crystal, space group, theory, result
monoclinic ordered In₀.₅Ga₀.₅Te, "Pm, no. 6", r²SCAN+rVV10, "max. principal κ_L (300 K, BTE, r2SCAN) 9.59 W/mK"
Li2GeAs2, Fdd2, r²SCAN+rVV10, shear modulus μ 25 GPa; tensile modulus 62 GPa